First-principles data

[r²SCAN+D3(BJ)+SOC] CsRb4I5 (Immm), (001) surface, 13.0 Å film (remark: doubtful: it includes the strain energy of another functional's geometry): surface energy = 0.2 J/m²
[r²SCAN+SOC] MgHfZn(100) (P4/nmm), film thickness 8.0 Å (remark: doubtful: it includes the strain energy of another functional's geometry): surface energy = 1.5 J/m²
[HSE06] Mg4Cu5Zn(110) (P4/mmm), film thickness 8.7 Å (remark: doubtful: it includes the strain energy of another functional's geometry): surface energy = 1.0 J/m²
[PBEsol] Au3Al2(100) (Pnma), film thickness 17.9 Å: surface energy = 1.4 J/m²
[LDA] YScNi2Zn(010) (Imm2), film thickness 10.4 Å (remark: doubtful: it includes the strain energy of another functional's geometry): surface energy = 1.8 J/m²
[r2SCAN] CdSbP (C2), (100) surface, 8.8 Å film: surface energy = 0.5 J/m²
[HSE06] Mg4CuGa(001) (C2/c), film thickness 9.5 Å (remark: doubtful: it includes the strain energy of another functional's geometry): surface energy = 0.9 J/m²
[r2SCAN] Cd5S4Te(100) (I-4m2), film thickness 4.2 Å: surface energy = 0.3 J/m²
[PET-OMat-S (machine-learned potential)] TaPd3 (Pmmn), (001) surface, 9.7 Å film: surface energy = 1.6 J/m²
[SCAN] cesium hexachlorocerate(IV) (P-3m1), (0001) facet, film thickness 6.0 Å (remark: doubtful: it includes the strain energy of another functional's geometry): surface energy = 0.1 J/m²
[EAM (force field)] AgCu4Al3(11-20) (P3m1), film thickness 6.8 Å: surface energy = 1.3 J/m²
[HSE06] SrRh2SiGe(110) (P4/nmm), film thickness 4.2 Å (remark: doubtful: it includes the strain energy of another functional's geometry): surface energy = 1.1 J/m²
[HSE06] BeZn2STe2(10-10) (P6_3mc), film thickness 6.9 Å: surface energy = 0.2 J/m²
[PBEsol] CaTcF6(110) (Fm-3m), film thickness 8.8 Å: surface energy = 0.5 J/m²
[r2SCAN] Ni2MnGa(100) (I4/mmm), film thickness 7.5 Å (remark: doubtful: it includes the strain energy of another functional's geometry): surface energy = 1.9 J/m²
[optB88-vdW] CrNi4(100) (I4/m), film thickness 8.3 Å (remark: doubtful: it includes the strain energy of another functional's geometry): surface energy = 3.3 J/m²
[LDA] Sn4GeTe5(100) (I4), film thickness 14.7 Å (remark: doubtful: it includes the strain energy of another functional's geometry): surface energy = 0.4 J/m²
[r2SCAN] Fe6Co(110) (I4/mmm), film thickness 4.0 Å: surface energy = 2.6 J/m²
[PBEsol+D3(BJ)] BaSrCl4(11-20) (R-3m), film thickness 10.0 Å (remark: doubtful: it includes the strain energy of another functional's geometry): surface energy = 0.5 J/m²
[HSE12] AgZnGaTe3(010) (Cm), film thickness 4.3 Å (remark: doubtful: it includes the strain energy of another functional's geometry): surface energy = 0.2 J/m²
[MACE-MPA-0 (machine-learned potential)] Pd2Ni2Zn3 (R-3m), (001) surface, 12.0 Å film: surface energy = 1.6 J/m²
[HSE06] CsAuC2(110) (P4/mmm), film thickness 10.0 Å: surface energy = 0.1 J/m²
[PET-OMat-S (machine-learned potential)] Nb2Cu(001) (P4/nmm), film thickness 9.0 Å: surface energy = 2.5 J/m²
[r2SCAN] RhPtNiGa (F-43m), (110) surface, 4.2 Å film (remark: doubtful: it includes the strain energy of another functional's geometry): surface energy = 1.7 J/m²